DFT results

Task: estimate the optB88-vdW//r2SCAN+rVV10 result for bis(dimethylamino)dimethylsilane adsorbed on a-Al2O3 with an OH site density of 7.2 sites/nm² (1.11 nm² supercell) (remark: not checked against measurements; one patch of a glass that a learned potential made; the slab has a lower form).
Answer: molecular adsorption energy (negative if bound) -1.57 eV

Task: estimate the ωB97X-D3(BJ) result for gaseous WOF2⁻ (doublet, anion of: difluorooxotungsten).
Answer: harmonic wavenumber (mode 1 of 6 in ascending order) 145 cm-1, harmonic wavenumber (mode 2 of 6 in ascending order) 174 cm-1, harmonic wavenumber (mode 3 of 6 in ascending order) 177 cm-1, harmonic wavenumber (mode 4 of 6 in ascending order) 568 cm-1, harmonic wavenumber (mode 5 of 6 in ascending order) 596 cm-1 and harmonic wavenumber (mode 6 of 6 in ascending order) 1016 cm-1

Task: estimate the ωB97M-V//ωB97X-D3(BJ) result for gaseous Ir(PF3)4⁺ (cation of: tetrakis(trifluorophosphine)iridium).
Answer: ground-state spin multiplicity 1

Task: estimate the DFT (LDA) result for a stack of α-In2Se3 (fourfold side down), α-In2Se3 (fourfold side up) and α-In2Se3 (fourfold side down) (bottom to top) in AbBcA CbAaC BcCaB stacking (stacking listed bottom to top, anions in uppercase) (remark: not checked against measurements).
Answer: theoretical band gap 0.34 eV

Task: estimate the r2SCAN + transition-state theory result for H_i defect in amorphous Ga-Zn oxide, cation ratio Ga:Zn = 1:5 (S3 (150-atom structural model)) (remark: a learned potential made the glass; the activation energy is too high, to judge by measurements).
Answer: log10 of the defect's diffusivity in cm²/s (at 100 °C, Fermi level at the conduction band minimum, with trapping at charge -1) -13.4, log10 of the defect's diffusivity in cm²/s (at 200 °C, Fermi level at the conduction band minimum, with trapping at charge -1) -10.9, log10 of the defect's diffusivity in cm²/s (at 300 °C, Fermi level at the conduction band minimum, with trapping at charge -1) -9.4 and log10 of the defect's diffusivity in cm²/s (at 400 °C, Fermi level at the conduction band minimum, with trapping at charge -1) -8.4

Q: What does RPBE//rev-vdW-DF2 give for *SiHF → *SiH + *F over W(110) (remark: not checked against measurements)?
A: The reaction energy (each species adsorbed separately) is 0.33 eV.

Q: What does HISS give for an O vacancy near the interface of amorphous SiO2 on amorphous InGaZnO4 (6.4 Å into the amorphous InGaZnO4 from interface 1, at a site bonded to 1 Ga + 1 In + 1 Zn, Fermi level at the VBM of amorphous InGaZnO4, against O2 molecules) (remark: one site in one model; a nearby site is lower; a lower state of another sort isn't counted; a lower structure may be missing; not checked against measurements)?
A: The formation energy (charge +2) is -2.30 eV.

Q: What does LC-ωPBE-D3(BJ)/SMD//B3LYP-D4 give for the aqueous Si(OH)2F-CH2SiH3 + F⁻ reaction (Si-C cleavage, SiC or SiCO cluster model) (3 additional explicit water molecules, 1 M etchant, associative mechanism) (remark: this method missed its lab check)?
A: The Gibbs energy of the reactant complex relative to the separated reactants (25 °C) is 21.1 kJ/mol, the Gibbs energy of the first transition state relative to the separated reactants (Si-F forms, 25 °C) is 44.8 kJ/mol, the Gibbs energy of the intermediate relative to the separated reactants (adduct, 25 °C) is 27.6 kJ/mol, the Gibbs energy of the second transition state relative to the separated reactants (Si-C breaks and H transfer, 25 °C) is 162.8 kJ/mol and the Gibbs energy of the product complex relative to the separated reactants (25 °C) is -65.7 kJ/mol.

Q: What does CCSD(T)//ωB97X-D3(BJ) give for H atom loss from gaseous C2H5 to form C2H4 (parent molecule: ethyl radical) (remark: not checked against measurements)?
A: The bond dissociation energy at 0 K is 1.50 eV.

Task: estimate the r2SCAN+rVV10//rev-vdW-DF2 result for Al(CH3)2* + MoF6* → Al(CH3)2F* + MoF5* on Mo(111) (remark: the same calculation in rev-vdW-DF2 missed its lab check; a lower minimum lies just before the saddle; the top lies below the separated reactants or products).
Answer: activation barrier from the separately adsorbed reactants -1.29 eV

Q: What does transition-state theory on ωB97M-V//PBE0-D3(BJ) with Lindemann falloff give for the gas-phase reaction Al(CH3CH(CH2)CH3)2(N(CH3)2) → Al(CH3CH(CH2)CH2)(CH3CH(CH2)CH3) + HN(CH3)2 (remark: this method missed its lab check on main-group rates; the saddle lies below the separated products)?
A: The log10 of the rate constant in s⁻¹ (300 °C, in 100 Pa of N2) is -2.8.

Task: estimate the DFT (LDA) result for polar orthorhombic (Pca21) HfO2 with Te on 6.25% of the cation sites (zero stress, one Hf30Te2O64 special quasirandom structure (SQS)) (remark: not checked against measurements).
Answer: lattice constant a 5.204 Å, lattice constant b 4.996 Å and lattice constant c 5.010 Å